Computed values

compound & symmetry & system & theory & remark & result \\
\hline
tetragonal ordered Ga0.75Al0.25P & I-42m, No. 121 & carriers: electrons & HSE06 & - & m_e* (HSE06, lightest direction) 0.36 m_0; m_e* (HSE06, heaviest direction) 0.42 m_0; assured m*_DOS,e (HSE06) 0.68 m_0; HSE06 conduction-band complexity factor 6; assured N_v*K* for electrons (HSE06) 2.5; HSE06 minimum direct CB1–CB2 splitting near the CBM 0.00 eV \\
monoclinic YSb3Te6 & P21/m, No. 11 & - & G0W0 with spin-orbit coupling & - & calculated bandgap 0.63 eV \\
ZnAlGeAs3 & Cm & - & the study of doping limits (r2SCAN+rVV10, against HSE06's band edges) & - & n-type doping limit below the conduction band minimum 0.11 eV; Fermi-level limit for hole doping, measured upward from the top of the valence band -0.10 eV \\
Cu2BeGeS4 & I-42m & - & r2SCAN+rVV10 & - & atomic volume 17.0 Å^3/atom \\
tetragonal silver zinc gallium selenide AgZn2GaSe4(102) & I-42m, No. 121 & - & r²SCAN & - & ionisation energy 5.82 eV \\
orthorhombic Y-Ni-In compound YNiIn2 & Cmcm, No. 63 & - & r²SCAN & - & bulk modulus 89 GPa \\
tetragonal Ga3CuAs2Te2(001) & P-4m2, No. 115 & - & the study of adsorption in HSE06 (starting from r2SCAN's structures) & - & adsorption energy E_ads of CO calculated with the HSE06 hybrid functional -0.58 eV \\
Li3CrV2O6 & C2/m & (100) surface & r2SCAN+U+rVV10 & - & E_ads(H) on an anion 0.50 eV \\
LiYAg2Sb2 & P-3m1 & - & r²SCAN & - & bulk modulus 66 GPa \\
trigonal Ti-W compound Ti2W(01-11) & P-3m1, No. 164 & - & r²SCAN & on (01−11), next to Ti and W & r2SCAN dissociative adsorption energy of H2O (adjacent fragments) -3.20 eV \\
V3Ru4Si & R-3m & (11-23) surface & r²SCAN & - & surface energy σ 2.74 J m-2 \\
AcPtAl & P213 & - & r²SCAN & - & bulk modulus 77 GPa \\
SrLaCl5 & C2/c & (100) surface & r²SCAN & - & surface energy σ 0.21 J m-2 \\
rhombohedral lanthanum gallium aluminum oxide La8GaAl7O24 & R-3, No. 148 & - & HSE06 & - & magnetic moment 0.00 Bohr magnetons per atom \\
monoclinic zirconium nitride Zr6N5(10-1) & C2/m, No. 12 & - & r²SCAN & - & work function φ 2.68 eV \\
tetragonal AlCuOSe & P4/nmm, No. 129 & - & HSE06 & - & density 5.71 g cm⁻³; energy above the lowest-energy combination of other phases 443 meV/atom \\